Computed values

- SrMgH4 (Cmc21): DFT-r2SCAN mean net atomic charge of Sr from Bader analysis 1.53 e, mean net atomic charge of Mg from Bader analysis 1.66 e, mean net atomic charge of H from Bader analysis -0.80 e
- Sr2HoMoO6 (P21/c, No. 14): DFT-HSE06 (remark: 4f levels left out) theoretical E_g 1.35 eV
- Heusler ErPd2In: DFT-r2SCAN mean net atomic charge of Er from Bader analysis 1.65 e, mean net atomic charge of Pd from Bader analysis -0.95 e, mean net atomic charge of In from Bader analysis 0.25 e
- YCo3Ge2 (P6/mmm, No. 191): DFT-r2SCAN ⟨V_Bader⟩(Y) 14.7 Å3, ⟨V_Bader⟩(Co) 13.8 Å3, ⟨V_Bader⟩(Ge) 14.8 Å3
- Ca4PtAu (C2/c, No. 15): DFT-r2SCAN plasma frequency 2.93 eV, r.m.s. Fermi speed 4.30 ×10⁵ m/s, ρ_0 × λ 26.4 ×10⁻¹⁶ Ω m², minimum plasma frequency 2.46 eV, maximum plasma frequency 3.51 eV, resistivity × MFP along the best axis 19.2 ×10⁻¹⁶ Ω m²
- Ti3VFe2 (P4/mmm, No. 123): DFT-r2SCAN volume per atom 13.7 Å3/atom
- Sc4Ga3Sn (Imm2, No. 44): DFT-r2SCAN worst-axis ρ_0λ 26.4 ×10⁻¹⁶ Ω m²
- IrBrF2 (C2/m): DFT-HSE06 theoretical E_g 2.71 eV
- AuPSe4 (P-1, No. 2): r2SCAN+rVV10 P–Se nearest-neighbor distance 2.20 Å, Au–Se nearest-neighbor distance 2.48 Å
- PdSi64 (P-43m, No. 215): DFT-r2SCAN V_zz at the Pd nucleus 0.00 ×10²¹ V/m²
- ScV3Ru4 (P4/mmm, No. 123): DFT-r2SCAN net magnetization 0.19 μB per atom
- Mg3In2Sn6 (P-1, No. 2): DFT-r2SCAN number of electrons in occupied 5p states per Sn atom 2.7, E_F-referenced center of mass of the occupied Sn 5p partial DOS -3.10 eV